Calculated properties

With r2SCAN, we obtain for AgAsS (Pnma) a dE_g/dP of 9.2 meV/GPa, a calculated band gap volume deformation potential of -0.48 eV, a calculated slope of the minimum direct gap vs. ln(V/V_0) of -1.84 eV and a K of 51.9 GPa.
Calculations on TiNbNi2Si4 (P4mm) with r2SCAN yield a formation energy per atom of -0.6 eV atom⁻¹.
With r2SCAN, we obtain for NbRhAs (Pnma) an imaginary part of the interband dielectric function at 0.5 eV of 47, an imaginary part of the interband dielectric function at 0.75 eV of 31, an imaginary part of the interband dielectric function at 1 eV of 26, an imaginary part of the interband dielectric function at 1.25 eV of 26, an imaginary part of the interband dielectric function at 1.5 eV of 27 and an imaginary part of the interband dielectric function at 2 eV of 26.
Calculations on Ag6TeF12 (R-3) with r2SCAN yield a volume of 16 A^3/atom.